DFT results

According to DFT (r2SCAN), YRh2Ga5 (Immm, No. 71) has a real relative permittivity (n² − k²) at 633 nm of -2.6 and an imaginary part of the dielectric function at 633 nm of 18.
According to DFT (r2SCAN), Sc3Cu6Ga5 (Immm, No. 71) has a real relative permittivity (n² − k²) at 633 nm of -7.0 and an imaginary part of the dielectric function at 633 nm of 15.